With LAK on r²SCAN geometries, we obtain for an O atom (bonded to 2 In and 2 Zn; 3.18 Å from the defect) at an O vacancy (charge +2; the missing O was bonded to 1 In and 3 Zn; nearest metals Zn at 1.9 Å, In at 2.1 Å, Zn at 2.2 Å, Zn at 3.1 Å and Zn at 3.2 Å) in a-In-Zn-O (cation ratio In:Zn = 1:1) (remark: such values missed their lab check; a learned potential made the glass) a C_Q(¹⁷O) of 2.16 MHz.

Calculations on an O atom (bonded to 1 In, 2 Ga and 1 Zn; 2.61 Å from the defect) at an O vacancy holding two H (charge +2; as one H on metal and a hydroxyl; the missing O was bonded to 3 In and 1 Zn; nearest metals In at 2.1 Å, In at 2.1 Å, In at 2.6 Å, Zn at 2.7 Å and Ga at 3.2 Å) in amorphous InGaZnO4 (cooled at 3 K/ps) with r2SCAN (remark: not checked against measurements; a learned potential made the glass; without the cell's charged background, about 0.2 eV higher per unit of positive charge; with the core hole its sign may differ) yield an initial-state O 1s binding energy relative to the average for oxygen in the defect-free film of 0.46 eV and a change in the atom's initial-state O 1s binding energy on introducing the defect of 0.40 eV.

With ωB97M-V//r²SCAN+rVV10, we obtain for the reaction In* + 3 F* + C2H6(g) → In vacancy + InF2(C2H5)(g) + HF(g) at a top In atom (originally bonded to 6 F) on (01-12) InF3 (1.17 nm² supercell) (remark: r2SCAN+rVV10 missed its lab check on which materials etch) an energy change of the overall reaction per etched atom of 5.29 eV.

Calculations on antimony incorporated on the aluminum sublattice (Sb_Al) in corundum (aluminum(III) oxide) (spin state with total moment 1 μB for defect charge -1 and 0 μB for defect charge -2) with HISS (remark: such values missed their lab check) yield a vertical emission energy for radiative capture of an electron by the defect in charge state -1 of 0.24 eV, a vertical excitation energy from the defect level to the CBM, initial charge state -2 of 3.50 eV, a vertical transition energy for radiative hole capture, initial charge state -2 of 5.94 eV and a vertical hole photoionization energy of the defect in charge state -1 of 9.21 eV.